Simulation summary

| crystal | symmetry | case | theory | remark | result |
|---|---|---|---|---|---|
| Mg3ZnSeTe3 | Cm, No. 8 | +1.5% biaxial strain in the (100) plane | HSE06 | without LO-TO splitting | highest zone-center phonon 283 cm-1 |
| PtAuIn | Imma, No. 74 | - | HSE06 | - | volume 21.1 Å³/atom |
| CoIrPt8 | P4/m, No. 83 | - | HSEsol | doubtful | volume 14.5 Å³/atom |
| B3N2P | I-4m2 | -0.75% biaxial strain in the (110) plane | LDA | - | calculated band gap 1.21 eV |
| CuSnSbTe | R3m, No. 160 | - | PET-MAD-S 1.6 (machine-learned potential) | - | formation energy -0.08 eV/atom |
| RaGa2Br6 | R3 | - | r2SCAN+D3(BJ) | - | electron effective mass 1.30 m_e |
| K2PbHfTe4 | P2/m, No. 10 | at 2 GPa | PBEsol | without LO-TO splitting | highest zone-center phonon 171 cm-1 |
| TaMoSe2Te2 | P3m1, No. 156 | -0.8% biaxial strain in the (0001) plane | r2SCAN+rVV10 | without LO-TO splitting | highest zone-center phonon 317 cm-1 |
| Cu3MoAs2 | P-4m2, No. 115 | - | MS-B86bl | - | volume 14.5 Å³/atom |
| HgCd3S4 | R3m, No. 160 | - | r2SCAN | doubtful | mean electronic relative permittivity 6.414; long-wavelength refractive index (mean over directions) 2.533 |
| Ti3W5 | Im-3m, No. 229 | - | PBEsol | without LO-TO splitting | highest zone-center phonon 288 cm-1 |
| Ca3MgC4N8 | R-3m, No. 166 | - | PET-OMAD-S (machine-learned potential) | - | elastic constant C44 8.34 GPa; highest zone-centre vibration of the computed cell 2074 cm⁻¹; energy of mixing from MgCN2 and CaCN2 in the R-3m structure 15.94 meV/atom; Poisson's ratio (Hill average) 0.367 |
| Mg2CuSn | P4/mmm, No. 123 | - | r2SCAN | - | resistivity at 300 K 8.4 μΩ cm |
| CaCdAsH | P63mc | +1.5% uniaxial strain along [11-20] | r2SCAN | - | calculated band gap 1.48 eV |
| ZrMo2O8 | Pmn21 | - | r2SCAN | without LO-TO splitting | highest zone-center phonon 1015 cm-1 |
| Ba2PdCuP2 | P-6m2, No. 187 | - | r2SCAN | - | lattice constant a 4.204 Å; lattice constant c 9.377 Å; density 5.861 g/cm³; mean distance to the nearest neighbour 2.742 Å |